First-principles data

Calculations on the reaction Mo(Cp)* → Mo(cyclo[CCHCHCHCH])* + H* on Mo(111) with harmonic transition-state theory on RPBE//rev-vdW-DF2 yield a log10(kf/s⁻¹) at 200 °C of 0.1, a log10(kf/s⁻¹) at 300 °C of 2.3, a log10(kf/s⁻¹) at 400 °C of 3.9 and a log10 of the reverse rate coefficient in s⁻¹ per surface site at 300 °C, for unit coverages of the reacting species of 7.0.
With PBEsol on rescaled r2SCAN geometries, we obtain for N trapped at a vacancy of Al in TiAl3 (I4/mmm) (the lowest of the inequivalent Al sites, N next to 3 Al and 2 Ti, including the vacancy's formation, N taken from NH3 with release of H2, removed Al referred to the pure element) (remark: not checked against measurements) an E_sol (no ZPE) of 1.75 eV and a ΔE_sol (with r2SCAN ZPE correction) of 1.33 eV.
Calculations on a pair made of a substitutional zinc dopant and a substitutional zinc dopant in c-Si (charge +1, spin 1/2, about C2h symmetry, nucleus: Si with 4 Si at 2.34 to 2.36 Å, 2.34 Å from the atom with the most spin, mean of 4 alike) with DD-PBE0 on HSE06 geometries (remark: probably depends on the cell's size; sensitive to the k-mesh; the isotropic part lacks core polarization) yield a ²⁹Si Fermi contact term of 2.39 MHz and an A_dip(²⁹Si) (A∥ = A_iso + 2A_dip) of -1.81 MHz.
Calculations on one Ca interstitial in carbon-doped oxide (SiCOH) with a methyl-to-Si ratio of 1/3 (Fermi energy at midgap) with r2SCAN+rVV10 on r2SCAN geometries (remark: not checked against measurements; the glass is a bond-switching model) yield an equilibrium charge state of 2 e.
Calculations on the aqueous cleavage of the Si-O bond of Si(OH)2-O in the ring Si(OH)2O(Si(OH)2O) (a cluster model of strained SiO2) by HF (1 M etchant, 3 more waters treated explicitly, associative channel) with ωB97M-V/SMD//B3LYP-D4 (remark: this method missed its lab check; in ωB97M-V/SMD it lies below a neighboring minimum, so is no barrier from that side) yield a relative Gibbs energy of TS2 (Si-O cleavage and H transfer, 25 °C, separated reactants = 0) of -27.5 kJ mol⁻¹.
With transition-state theory on r2SCAN+rVV10 (no better than guessing on published processes), we obtain for the initial uptake of HfCl4 after the inhibitor 1,2,4-triazole (100 Pa; a full layer wherever it stays) on bare W(110) vs. amorphous Si₃N₄ (4.3 nm⁻² NH₂, 4.3 nm⁻² NH) (at 10 Pa precursor) (remark: this method missed its lab check on sticking probabilities; first steps on ideal surfaces, not a film's selectivity; one patch of a glass that a learned potential made; the slab has a lower form; this approach missed its lab check on selectivity; uptake on Si3N4 may be too high; uptake on W(110) may be too high) a log10 of the relative uptake rate on W(110) versus Si₃N₄ at 150 °C of 0.0 and a log10 of the relative uptake rate on W(110) versus Si₃N₄ at 250 °C of 0.0.
Calculations on the reaction GeH4(g) → GeH3* + H* (dissociative adsorption) at the two atoms of one dimer (bare Si and bare Si) on clean Si(001)-(2×1) with one C atom in the nearest equivalent top-layer site not bonded to the reaction site (2.36 nm² supercell) with rev-vdW-DF2//r2SCAN+rVV10 (remark: r2SCAN+rVV10 missed its lab check on barriers) yield an activation energy from the adsorbed state of 0.29 eV, a transition-state energy relative to the separated reactants of -0.09 eV and a reverse activation energy of 2.11 eV.
With ωB97X-D3(BJ), we obtain for gaseous CCl2BrI⁺ (doublet, cation of: bromodichloroiodomethane) (remark: the ion is at best metastable) an E_ZPE of 0.229 eV, a minimum harmonic frequency ω_min of 148 cm^-1 and a highest harmonic frequency of 909 cm^-1.